Q: What does DFT (r2SCAN) give for Mn₃O₄ [I4₁/amd] (remark: the highest of several in any direction; with HSE06's ε∞)?
A: The ν_LO(Γ) is 708 1/cm.

Task: estimate the PBE+U result for RbFeMo₂O₈ [P-3m1] (remark: the highest of several in any direction).
Answer: ν_LO(Γ) 938 1/cm